Relaxed structures from a DFT study of the reaction Rh(CH2CHCH2)(CO)* → Rh(CH2CHCH2)* + CO* on Si-terminated MnP-type RhSi(011) (axes b < a < c) precovered with 6.3 Cl per nm²

They can include metastable forms and reference structures, such as a clean host or a free molecule. Learned potentials proposed many of the starting structures, and made any amorphous part.

A slab (Cl10Rh48Si48), relaxed in rev-vdW-DF2 with the first 48 atoms held:
106
Lattice="13.2151 0 0 -5.5688 11.9845 0 0 0 25" pbc="T T F"
Si 12.645 1.027 6
Si 5.431 1.414 6
Si 7.949 4.023 6
Si 0.735 4.41 6
Si 3.253 7.019 6
Si 9.255 7.406 6
Si -1.443 10.016 6
Si 4.559 10.403 6
Rh 10.353 0.718 6.726
Rh 1.421 2.201 6.726
Rh 5.657 3.714 6.726
Rh 9.94 5.197 6.726
Rh 0.961 6.71 6.726
Rh 5.244 8.194 6.726
Rh -3.735 9.707 6.726
Rh 0.548 11.19 6.726
Rh 3.475 0.243 6.992
Rh 7.711 1.756 6.992
Rh -1.221 3.239 6.992
Rh 3.015 4.752 6.992
Rh 7.298 6.235 6.992
Rh -1.681 7.748 6.992
Rh 2.602 9.231 6.992
Rh 6.838 10.744 6.992
Si 3.701 2.543 7.718
Si 9.702 2.93 7.718
Si -0.995 5.539 7.718
Si 5.006 5.926 7.718
Si 7.524 8.535 7.718
Si 0.31 8.922 7.718
Si 2.828 11.531 7.718
Si -4.386 11.918 7.718
Si 0.161 2.173 8.795
Si 6.162 2.559 8.795
Si 8.68 5.169 8.795
Si 1.466 5.556 8.795
Si 3.984 8.165 8.795
Si -3.23 8.552 8.795
Si -0.712 11.161 8.795
Si 5.289 11.548 8.795
Rh 6.848 0.35 9.521
Rh 11.084 1.863 9.521
Rh 2.152 3.346 9.521
Rh 6.388 4.859 9.521
Rh -2.544 6.343 9.521
Rh 1.692 7.856 9.521
Rh 5.975 9.339 9.521
Rh -3.004 10.852 9.521
Rh 8.438 2.938 9.714
Rh 3.735 5.935 9.717
Rh 8.066 7.392 9.714
Rh -0.948 8.947 9.745
Rh 3.366 10.388 9.716
Rh 7.577 11.943 9.741
Rh 4.224 1.388 9.754
Rh -0.469 4.387 9.758
Si 9.103 0.725 10.468
Si 1.944 1.087 10.519
Si 4.406 3.731 10.479
Si 10.46 4.079 10.502
Si -0.295 6.725 10.491
Si 5.771 7.073 10.471
Si 8.226 9.71 10.48
Si 1.069 10.079 10.48
Si 5.667 0.445 11.654
Si 11.644 0.8 11.655
Si 0.998 3.465 11.663
Si 6.978 3.837 11.706
Si 9.488 6.456 11.712
Si 2.26 6.826 11.717
Si 4.765 9.424 11.705
Si -2.467 9.782 11.671
Rh 7.697 1.591 12.178
Rh 3.037 4.602 12.228
Rh 7.15 6.192 12.192
Rh -1.668 7.59 12.238
Rh 2.43 9.19 12.184
Rh 6.81 10.568 12.188
Rh 3.344 0.144 12.286
Rh -1.332 3.139 12.293
Rh 5.016 2.636 12.413
Rh 9.236 4.153 12.44
Rh 0.307 5.634 12.436
Rh 4.523 7.14 12.42
Rh 4.133 11.644 12.435
Rh 0.684 1.161 12.494
Rh 8.807 8.645 12.456
Rh -0.198 10.152 12.488
Si 9.807 1.959 13.292
Si 2.76 2.361 13.27
Si 5.24 4.961 13.261
Si -1.988 5.359 13.264
Si 0.533 7.963 13.291
Si 6.51 8.32 13.271
Si -4.309 10.946 13.334
Si 1.879 11.309 13.278
Cl -0.492 2.188 14.397
Cl -1.337 11.192 14.391
Cl 9.61 2.123 15.346
Cl 2.778 2.475 15.334
Cl 5.598 4.796 15.293
Cl -2.189 5.542 15.316
Cl 0.904 7.728 15.315
Cl 6.17 8.486 15.307
Cl 1.921 11.348 15.344
Cl -4.385 10.88 15.399
